Simulation summary

NiCa2(001) in #63, 6.0 Å thin film; DFT (PBEsol); electron work function 2.5 eV